zinc substituting for aluminum near the interface of amorphous Al₂O₃ on amorphous InGaZn₄O₇, 5.2 Å into the amorphous Al2O3 from interface 1, at a site bonded to 4 O by HSE (remark: one site in one model; a metastable level; the glass itself may hold the carrier; this method missed its lab check) → 0/-1 trap level above the valence band edge of amorphous InGaZn₄O₇ 0.89 eV, E_CBM(a-InGaZn₄O₇) − ε(0/-1) 1.59 eV, 0/-1 trap level above the valence band edge of amorphous Al₂O₃ 1.03 eV, E_CBM(a-Al₂O₃) − ε(0/-1) 4.41 eV